Calculated properties

## ZrTi3Si8 (No. 38), neutral titanium vacancy (site 2 of 2), 36-atom supercell, referenced to the pure elements
rev-vdW-DF2 results
remark: doubtful: it includes the strain energy of another functional's geometry
E_form: 2.74 eV

## Nb4Co4Sn3Pb (No. 215)
PBEsol results
ΔHf: -0.29 eV atom⁻¹

## ScF3 (Pm-3m)
PBE results
cell length a: 4.062 Å
observed: a = 4.01 Å (cubic, A-site-vacant perovskite)

## InGaAlSbAs2 (No. 6)
r2SCAN results
electron effective mass m*: 0.05 m_0